Computed values

MoSi₄C₅ (P3m1) / PW91 (remark: doubtful: it includes the strain energy of another functional's geometry) / formation energy per atom: -0.06 eV per atom